{"formula": "AgAu₂Sn₄", "sg": "R-3m, No. 166", "case": "same cell size and shape as Pt₂AgSn₄", "xc": "r2SCAN", "average nearest-neighbour interatomic distance [Å]": 2.756, "mean distance between the gold site and the 8 closest atoms [Å]": 2.809}
{"formula": "RePtS3Se", "sg": "P3m1", "case": "on the lattice of TaPtS3Se", "xc": "r2SCAN+rVV10", "average nearest-neighbour interatomic distance [Å]": 2.411, "mean distance between the rhenium site and the 6 closest atoms [Å]": 2.469}